DFT results

Task: estimate the DFT-r2SCAN result for the (110) facet of Nb₄ReAl₃ (#140).
Answer: surface energy 2.4 J/m²

Q: What does DFT-r2SCAN give for the (111) facet of AuV₄₇N₂₄ (#8)?
A: The surface energy is 2.5 J/m².

Task: estimate the DFT-r2SCAN result for the (331) surface of MnAuSn (F-43m).
Answer: surface energy 1.0 J/m²

Task: estimate the DFT-r2SCAN result for the (001) facet of ScRuP (#62).
Answer: surface energy 2.0 J/m²

Task: estimate the DFT-r2SCAN result for the (112̄6) facet of Sr₃Al₂O₆ (#161) (remark: perhaps lowered by a distortion).
Answer: surface energy 1.3 J/m²

Q: What does r2SCAN+rVV10 give for the (0001) facet of Mg₂NCl (#166) (remark: may be polar)?
A: The surface energy is 1.8 J/m².

Task: estimate the DFT-r2SCAN result for the (202̄1) facet of Sc₂AsS (#194).
Answer: surface energy 1.1 J/m²

Task: estimate the DFT-r2SCAN result for the (112̄0) facet of Hf₂ZrFe₉ (#166).
Answer: surface energy 2.5 J/m²

Task: estimate the DFT-r2SCAN result for the (310) facet of RbAu₃Ga₂ (#62).
Answer: surface energy 0.6 J/m²

Q: What does DFT-r2SCAN give for the (011̄2) facet of SiTe (#160)?
A: The surface energy is 0.2 J/m².

Q: What does DFT-PBEsol give for the (120) facet of Zr₃P (#86)?
A: The surface energy is 2.0 J/m².

Task: estimate the r2SCAN+rVV10 result for the (101) facet of CuCd₂InS₄ (#82).
Answer: surface energy 0.8 J/m²

Q: What does DFT-r2SCAN give for the (0001) facet of CsK₂ScV₂O₈ (#164)?
A: The surface energy is 0.3 J/m².

Task: estimate the DFT-r2SCAN result for the (221) surface of Nd2MgNi2 (P4/mbm) (no spin).
Answer: surface energy 1.1 J/m²

Q: What does DFT-r2SCAN give for the (123̄2) facet of Ba₄IrO₆ (#167)?
A: The surface energy is 0.8 J/m².

Task: estimate the r2SCAN+D4 result for the (310) facet of As₂TeS₆ (#12) (remark: perhaps lowered by a distortion).
Answer: surface energy 0.2 J/m²

Task: estimate the DFT-r2SCAN result for the (130) facet of Ti₃PN (#63).
Answer: surface energy 1.6 J/m²

Q: What does DFT-r2SCAN give for the (010) facet of RbCdBr₃ (#62)?
A: The surface energy is 0.2 J/m².

Task: estimate the DFT-r2SCAN result for the (331) facet of Zr₄Rh₂N (#227).
Answer: surface energy 2.1 J/m²

Q: What does DFT-r2SCAN give for the (111) facet of Ca₂MnSi₂O₇ (#113)?
A: The surface energy is 1.0 J/m².

Task: estimate the DFT-r2SCAN result for the (114) facet of ordered PtSe₀.₂₅S₀.₇₅ (#115).
Answer: surface energy 1.0 J/m²

Task: estimate the r2SCAN+rVV10 result for the (110) facet of K₃ScSb₂ (#72).
Answer: surface energy 0.4 J/m²

Task: estimate the DFT-r2SCAN result for the (201) facet of V₂Rh₅Ge (#55).
Answer: surface energy 1.9 J/m²

Q: What does r2SCAN+rVV10 give for the (101) facet of Cu₄ZrTe₄ (#121)?
A: The surface energy is 0.6 J/m².

Q: What does r2SCAN+U+rVV10 give for the (001) facet of B-phase VO₂?
A: The surface energy is 0.8 J/m².

Q: What does DFT-r2SCAN give for the (100) facet of LuAG (Lu₃Al₅O₁₂)?
A: The surface energy is 2.0 J/m².

Q: What does DFT-r2SCAN give for the (210) facet of Ag₃SbO₄ (#91)?
A: The surface energy is 0.8 J/m².

Q: What does DFT-r2SCAN give for the (21-32) surface of Ho5Tl4 (P63/mcm)?
A: The surface energy is 1.1 J/m².

Task: estimate the DFT-r2SCAN result for the (031) surface of Ti3W13 (Amm2).
Answer: surface energy 3.5 J/m²

Task: estimate the DFT-r2SCAN result for the (010) surface of Nb15AgB16 (Cmm2).
Answer: surface energy 3.0 J/m²

Q: What does DFT-r2SCAN give for the (100) facet of Ca₁₆FeSi₇O₃₂ (#1)?
A: The surface energy is 1.0 J/m².

Q: What does DFT-r2SCAN give for the (101̄1) facet of BiInO₂ (#194)?
A: The surface energy is 0.8 J/m².